Simulation summary

With r²SCAN, we obtain for the (111̄) surface plane of Ba1 Bi1 Lu1 O6 Sr1 (space group Pc) a specific surface energy of 1.1 J/m2.
Calculations on the (101) surface plane of In8 Mg2 Ni1 (space group P4/mmm) (spin polarisation off) with r²SCAN (remark: perhaps lowered by a distortion) yield a specific surface energy of 0.5 J/m2.
Calculations on the (130) surface plane of Al1 F5 Sn1 (space group Immm) with r2SCAN+rVV10 yield a specific surface energy of 0.3 J/m2.
Calculations on the (001) surface plane of B2 Ba1 Rh2 (space group I4/mmm) with r²SCAN yield a specific surface energy of 0.9 J/m2.
Calculations on the (100) surface plane of ordered In₀.₁₂₅Al₀.₈₇₅As (space group F4̄3m) with r²SCAN yield a specific surface energy of 1.1 J/m2.
With r2SCAN+rVV10, we obtain for the (11-1) surface of Cu2Al2TeSe3 (space group C2) a specific surface energy of 0.6 J/m2.
Calculations on the (001) surface plane of As2 O1 Sr1 Ti2 (space group P4/mmm) with GGA-PBEsol yield a specific surface energy of 0.6 J/m2.
Calculations on the (221) surface plane of Ac3 Al1 S6 (space group Cmc2₁) with r2SCAN+rVV10 yield a specific surface energy of 0.7 J/m2.
Calculations on the (0001) surface of Ba2RhAu (space group P63/mmc) with r2SCAN+rVV10 yield a specific surface energy of 0.3 J/m2.
Calculations on the (110) surface plane of Sb1 Sc5 Te4 (space group I4/m) with r²SCAN yield a specific surface energy of 0.5 J/m2.
Calculations on the (110) surface plane of Mo1 N4 Zn3 (space group Pmn2₁) with r²SCAN yield a specific surface energy of 1.0 J/m2.
Calculations on the (11-20) surface of TiCuSn (space group P63mc) with r2SCAN+rVV10 yield a specific surface energy of 1.6 J/m2.